First-principles data

At the HSE06 at r2SCAN's lattice level, the complex formed by an O substitutional on F and a native F interstitial in cubic CaF2 (q = -1, C3v) shows an O–F bond length at the defect of 2.162 angstrom.
At the BEEF-vdW on rescaled rev-vdW-DF2 geometries level, Ta_Ni in FM Ni(111) (site depth 4.0 Å) (remark: the same calculation in rev-vdW-DF2 missed its lab check on pure metals) shows an energy to replace one nickel atom with tantalum, using solid tantalum and ferromagnetic solid nickel as reservoirs of -0.87 eV.
According to PBEsol on HSE06 geometries, the complex formed by a Si substitutional on La and an Y substitutional on La in A-type La2O3 (charge 0, spin 1/2, about Cs symmetry, nucleus: La with 7 O at 2.35 to 2.76 Å, 3.98 Å from the atom with the most spin, mean of 2 alike) (remark: this charge is never the stable one; the isotropic part lacks core polarization) has an isotropic part of the ¹³⁹La hyperfine tensor of 26.9 MHz and a lanthanum-139 axial hyperfine parameter b (with A∥ = a + 2b) of -0.45 MHz.
According to optB88-vdW//rev-vdW-DF2, SiHF adsorbed on Co/Si-terminated CoSi2(110) (remark: the same calculation in rev-vdW-DF2 missed its lab check) has a formation energy (gas-phase references: HF, SiH4, H2) of -1.79 eV.
At the DD-r2SCAN level, the complex formed by a Ti substitutional on Hf and an O-site vacancy in hafnon (HfO4Si) (energetically preferred configuration in each charge state) (remark: not checked against measurements) shows a charge-state +1 relaxation volume, Fermi level pinned to the valence band edge of -0.3 Å3 and a relaxation volume in charge state +1 with the Fermi level at the conduction band minimum of 3.6 Å3.
At the r²SCAN level, polar orthorhombic (Pca21) HfO2 with Ca on 6.25% of the cation sites and compensating vacancies on 3.12% of the O sites ((111) film at +2% biaxial strain, one quasi-random Hf30Ca2O62 cell) (remark: not checked against measurements) shows a calculated band gap E_g (counting any defect levels) of 4.1 eV.
At the GGA-PBEsol level, the 1/2⟨110⟩ dislocation of 60° character in Au (space group No. 225) (b = 1/2⟨110⟩, line direction ⟨110⟩, slip plane (111), periodic dislocation dipole, core separation 22 Å) (remark: not checked against measurements; the shear moduli aren't converged; includes a splitting whose width the cell sets) shows an E_c at r_0 = b of 0.062 eV/Å.
According to r2SCAN+rVV10, the etch step (*N)Si(OH)3 + H2O(g) → *NH + Si(OH)4(g) (H2O breaking the last Si-N back bond; once the site has reacted with 2 H2O) on amorphous Si3N4 with 4.3 NH2 and 4.3 NH per nm² (at the Si that starts bonded to O at 1.63, O at 1.64, O at 1.64 and N at 1.71 Å, whose 1.71 Å bond breaks, 1.16 nm² cell) (remark: not checked against measurements; its edge-sharing tetrahedra may be unusually reactive; one patch of a glass that a learned potential made; one site of one small amorphous model; the surface is metastable, as it has a lower form) has a reaction energy from separated reactants to separated products of 0.54 eV, a reaction energy from separated reactants to adsorbed products of -0.18 eV and a desorption energy E_des of the volatile product of 0.72 eV.
At the r2SCAN ΔSCF on r2SCAN+rVV10 geometries level, a Hf atom (in C7H12HfNO; bonded to O, N and 5 C, and to 3 O of the surface) of the adsorbed product of the step O-Hf(C5H5)(NMe2)2* + H2O → O-Hf(C5H5)(NMe2)(OH)* + HNMe2 (earlier: HfCp(NMe2)3 binds at O-H and loses NMe2 as HNMe2) on hydroxylated (001) surface of monoclinic HfO2 with 7.6 bridging OH groups per nm² (0.95 nm⁻² coverage) (remark: its lab check passed, but had no case like this; its calibration, in a metal, may not carry over; the product may have lower forms; less sure for a transition metal in a compound) shows a Hf 4f7/2 core-level binding energy (CLBE, from the surface's pre-adsorption vacuum level, aligned to one measured peak) of 21.56 eV.
According to LAK on r2SCAN geometries, Si-site-doped SiGe (F-43m) with 7.3×10²⁰ O atoms per cm³ (3.12% of that sublattice) (ordered alloy, neutral dopants in a periodic supercell, undoped r2SCAN lattice parameters, 3m site symmetry, without SOC) (remark: not checked against measurements; another form is close in energy, and other methods may prefer it) has a L-valley offset from the conduction band edge in the undoped material of 0.451 eV and a change from undoped to doped in the band-edge-referenced energy of the L conduction valley of -0.002 eV.
According to PBEsol on r2SCAN geometries, an added Na atom in a-Ti42Si8N50 (initial guess: largest voids, structure relaxed, mean across sites) (remark: not checked against measurements; a learned potential made the glass) has a heat of solution relative to bulk Na of -0.35 eV.
At the r²SCAN level, an O atom (bonded to 2 In, 1 Ga and 2 Zn; 2.91 Å from the defect) at an O vacancy (charge 0; the missing O was bonded to 2 In and 2 Zn; nearest metals Zn at 1.4 Å, Zn at 1.5 Å, In at 2.4 Å, In at 2.6 Å and Zn at 3.6 Å) in a-InGaZnO (In:Ga:Zn = 3:1:1) (remark: such values missed their lab check; a learned potential made the glass) shows a C_Q(¹⁷O) of 2.63 MHz and a η (EFG) of 0.76.
According to DD-RSH-CAM, Re on Mg's site in MgZn3Se4 (space group P-43m) (an ordered alloy) has a shortest Re–Se bond length, q = +3 of 2.34 angstrom, a rhenium displacement from the lattice site in the +3 charge state of 0.04 angstrom, a shortest Re–Se bond length, q = +2 of 2.38 angstrom, a rhenium displacement from the lattice site in the +2 charge state of 0.02 angstrom, a shortest Re–Se bond length, q = +1 of 2.42 angstrom and a rhenium displacement from the lattice site in the +1 charge state of 0.01 angstrom.
According to r2SCAN on HSE06 geometries, the complex formed by a Ga substitutional on Mg and an interstitial H atom in MgO (space group No. 225) (charge -1, spin 1/2, about C3v symmetry, nucleus: O with 6 Mg at 2.03 to 2.19 Å and 1 H at 2.09 Å, 3.7 Å from the atom with the most spin) (remark: this charge is never the stable one) has a C_Q(¹⁷O) of 0.98 MHz and an atomic spin population (Voronoi partitioning) of 0.025 electrons.
At the r²SCAN level, an O atom (bonded to 2 Ga and 1 Zn at 1.82 to 1.97 Å) (the higher in coupling of 2 such) in amorphous GaZnO_x (Ga/Zn = 5/1) (melt-quench model no. 4, without defects) (remark: such values missed their lab check; a learned potential made the glass) shows a C_Q(¹⁷O) of 5.80 MHz and a η (EFG) of 0.39.
At the optB88-vdW//rev-vdW-DF2 level, the reaction RhCl3* → RhCl2* + Cl* on Rh(111) precovered with 11.9 Al per nm² (1.01 nm² cell) (remark: the same calculation in rev-vdW-DF2 missed its lab check on clean surfaces' barriers; the search may have missed a lower arrangement of the layer; no saddle, as the path falls straight to the products; a reactant or product has no intact minimum) shows a maximum energy along the proposed reaction path, relative to the gas-phase reactant of -2.83 eV.
According to HISS + transition-state theory with r2SCAN prefactors, interstitial H in amorphous Ga-Zn oxide (Ga:Zn = 2:1) (mean over samples) (remark: a learned potential made the glass; the activation energy is too high, to judge by measurements) has a log₁₀ D_eff (cm² s⁻¹) at 100 °C, accounting for trapping in charge state -1, with the Fermi level at the conduction-band minimum of -25.7 and a log₁₀ D_eff (cm² s⁻¹) at 200 °C, accounting for trapping in charge state -1, with the Fermi level at the conduction-band minimum of -20.5.
At the r2SCAN+rVV10 level, Hf0.5Zr0.5O2 (polar orthorhombic Pca2₁) doped with Mg on 6.25% of the cation sublattice and charge-balanced by vacancies on 3.12% of O sites (lattice-matched to the polar phase's (111) plane under -2% biaxial strain, own minimum-energy orientation, cation disorder from a single Hf15Zr15Mg2O62 SQS) (remark: not checked against measurements) shows an energy referenced to the polar Pca21 film of 0.0 meV per formula unit.
At the r²SCAN level, (Mg, Sn)-codoped GaN in the rocksalt structure (4.17% and 4.17% of cation sites, respectively) (fully relaxed Ga44Mg2Sn2N48 supercell, one special quasi-random structure) (remark: the same calculation in r2SCAN+rVV10 missed its lab check) shows a ΔE relative to wurtzite of 863.3 meV per formula unit.
According to r²SCAN, Ga at the Σ17(410)[001] STGB in fcc Cu (substitutional at the most compressed Cu site, one solute per 0.79 nm²) (remark: this method missed its lab check) has an E_seg relative to a substitutional site in bulk Cu (negative if bound) of -0.02 eV.
According to harmonic transition-state theory on RPBE//rev-vdW-DF2, the reaction Al(CH3)3* → Al(CH3)2* + CH3* on Al-terminated Al3Ti(110) precovered with 8.6 Br per nm² (1.4 nm² cell) (remark: the layer has a lower arrangement that the search missed; the surface itself rearranges; counts from the reactant's rearranged layer; the top may be too high, as its layer is in a higher form than the reactant's; may include a further rebuilding of the surface; any barrier to entering the layer is left out) has a log₁₀ of the reaction probability per gas-surface collision at 300 °C, without blocking by the layer of -18.6.
At the r²SCAN level, an O atom (bonded to 3 In and 1 Ga; 3.36 Å from the defect) at an O vacancy holding one H (charge +1; as H on metal; the missing O was bonded to 3 In; nearest metals In at 2.1 Å, In at 2.3 Å, In at 2.5 Å, Zn at 3.4 Å and In at 3.5 Å) in a-InGaZnO (In:Ga:Zn = 5:1:6) (remark: not checked against measurements; a learned potential made the glass; without the cell's charged background, about 0.2 eV higher per unit of positive charge; with the core hole its sign may differ) shows an initial-state oxygen 1s core-electron binding energy minus its mean value in the film without defects of 0.41 eV and an O 1s BE shift (initial state only, same atom, defective minus pristine) of 0.01 eV.
According to r2SCAN+rVV10, the band of the symmetric C-H stretch of CH3 bonded to N (2 modes per cell) at the reacting site before the step O-H* + (O)2Hf(C5H5)(NMe2)* → (O)3Hf(C5H5)* + HNMe2 (earlier: HfCp(NMe2)3 binds at O-H and loses NMe2 as HNMe2, then the grafted group loses NMe2 as HNMe2 to another O-H) on amorphous SiO2 with 4.1 OH/nm² (1.5 nm² supercell) (remark: such values missed their lab check in r2SCAN+rVV10; one small patch, and a learned potential made the glass) has a harmonic band position averaged over modes with intensities as weights of 2955 cm^-1, an anharmonic wavenumber estimated from a Morse potential of 2823 cm^-1 and a harmonic vibrational frequency upon H-to-D isotopic substitution of 2122 cm^-1.
According to RPBE on r2SCAN geometries, the recoil ejection of Si(OH) from the surface of 4H-SiC(0001), with one OH on each top Si atom (COM kick to Si(OH) along the outward normal, 3 Si-C bonds to slab, group's Si at depth 2.06 Å from topmost atom, A_cell = 0.98 nm², T = 0 K) (remark: not checked against measurements) has a rigid separation energy of neutral Si(OH) from the surface (no atoms relaxed) of 8.93 eV.
At the rev-vdW-DF2 level, the reaction cyclo[CH2CH2CH2CH2CH2]* → cyclo[CH2CH2CH2CH2CH]* + H* on Si/Ti-terminated C54-TiSi2(131) (axes a < b < c) (remark: this method missed its lab check) shows an energy barrier for the surface reaction from the adsorbed initial state of 0.73 eV and an energy of the activated complex relative to the reactant in the gas phase of -0.06 eV.
According to binary-encounter-Bethe (BEB) theory on G0W0 levels//ωB97X-D3(BJ), gaseous PCl2(hmds) (name: (bis(trimethylsilyl)amino)dichlorophosphine) (remark: not checked against measurements) has a ⟨σ_ion v⟩ for Maxwellian electrons at kT_e = 2 eV of 8.6e-16 m³/s, a ⟨σ_ion v⟩ for Maxwellian electrons at kT_e = 3 eV of 7.5e-15 m³/s, a ⟨σ_ion v⟩ for Maxwellian electrons at kT_e = 5 eV of 5.1e-14 m³/s and a ⟨σ_ion v⟩ for Maxwellian electrons at kT_e = 10 eV of 2.7e-13 m³/s.
According to HSE, a Zr substitutional on Ga in zinc-blende GaP (space group No. 216) (total magnetization (μB): 1 for q = 0, 2 for q = -1) (remark: such values missed their lab check) has an emission FWHM at 0 K for electron capture in charge state 0 of 0.11 eV and a photoluminescence linewidth at 0 K for recombination of a valence-band hole with the defect in charge state -1 of 0.11 eV.
At the HSE level, the complex formed by a substitutional O impurity and a substitutional Sn impurity in C (space group No. 227) (energetically preferred configuration in each charge state) shows an acceptor ionization energy (-/0) of 3.57 eV, a pressure dependence of the (0/-1) level above E_V, d(E_T − E_V)/dP of 9 meV/GPa and a pressure coefficient of the (0/-1) transition level relative to the conduction band, as depth below the CBM of -4 meV/GPa.
At the optB86b-vdW on r2SCAN geometries level, a Sn substitutional on Nb in N3Nb4 (space group No. 139) (most stable of the symmetry-inequivalent sites, chemical-potential limits from the pure elements or the onset of spontaneous vacancies, other compounds neglected) (remark: not checked against measurements) shows a dissolution energy of Sn from bulk Sn (Nb-rich) of 4.28 eV and a dissolution energy of Sn from bulk Sn (N-rich) of 2.27 eV.
At the RPBE//r2SCAN+rVV10 level, the initially bare (110) surface of rutile SnO2 after exchanging 4.7 oxygen atoms per square nanometer for 2 bromine atoms apiece (surface unit cell of 1.29 nm²) (remark: sensitive to the slab's thickness) shows a surface-modification-induced change in vacuum level relative to the electrostatic potential at the slab center of -0.76 eV.
At the HSE level, interstitial O in amorphous In-Ga-Zn oxide (In:Ga:Zn = 10:1:1) (mean over 4 sites with 3 In around the defect's anion) (remark: a learned potential made the glass; not checked against measurements; it may sooner change its charge at most sites; a lower hop is often missed) shows a lowest single-hop barrier (charge -2, the spare oxide ion moves on) of 0.71 eV.
According to HSE06 on r2SCAN geometries, a Ga atom (bonded to 4 O; 2.27 Å from the defect) at interstitial H (charge -1; as H on metal; nearest metals Ga at 1.5 Å, Ga at 2.3 Å, Ga at 2.9 Å, Ga at 3.3 Å and In at 3.4 Å) in amorphous InGaO_x (In/Ga = 1/5) (remark: such values missed their lab check; a learned potential made the glass; usually not the lowest form at this charge) has a ⁷¹Ga NMR quadrupolar coupling parameter C_Q of -20.4 MHz.